Simulation summary

Task: estimate the HSE03 result for the (1 0 0) ordered Mg₀.₄Cd₀.₆Te surface (space group C2) (d_slab = 15.3 Å).
Answer: E_vac − E_CBM 4.06 eV

Task: estimate the hybrid DFT (HSE06) result for the (0 1 0) ordered In₀.₂Ga₀.₂Al₀.₆Sb surface (space group Cm) (d_slab = 4.4 Å).
Answer: E_vac − E_CBM 3.51 eV

Task: estimate the EV93 result for the (010) surface of GaAl2As2Sb (space group Imm2) (6.2 Å film).
Answer: E_vac − E_CBM 4.38 eV

Q: What does DFT (r2SCAN) give for the (1 0 0) ordered Cd₀.₂Hg₀.₄Zn₀.₄Se surface (space group Imm2) (d_slab = 8.3 Å)?
A: The E_vac − E_CBM is 4.41 eV.